DFT results

GdHfTeI5 (P2/m) was studied in r2SCAN, where its volume per atom equals 43 A^3/atom.